Simulation summary

Crystal & System & Method & Remark & Result \\
\hline
am-InGaZnO4 & O atom (bonded to 2 In and 1 Ga; 3.13 Å from the defect) at an O vacancy holding two H (charge 0; as two H on metals; the missing O was bonded to 1 In, 1 Ga and 1 Zn; nearest metals Ga at 1.8 Å, Zn at 2.2 Å, In at 2.3 Å, Zn at 2.8 Å and Ga at 3.6 Å) & LAK on r²SCAN geometries & such values missed their lab check; a learned potential made the glass; includes a lasting rearrangement of the glass & quadrupole coupling C_Q of ¹⁷O 6.04 MHz \\
α-cristobalite SiO2(101) with 4.9 single Si-OH groups per nm² & reaction O-H* + HfCp2Cl2 → O-Hf(C5H5)2Cl* + HCl (first ligand exchange), 1.63 nm² surface cell & ωB97M-V//r²SCAN+rVV10 & not checked against measurements & adsorption energy before reaction (negative if bound) -0.94 eV; reaction energy (from the separated reactants to the separated products) -0.35 eV; reaction energy (from the separated reactants to the separated products, at the best site found) -0.58 eV; reaction energy (from the separated reactants to the adsorbed products, before desorption) -0.80 eV; desorption energy of the gaseous product 0.44 eV \\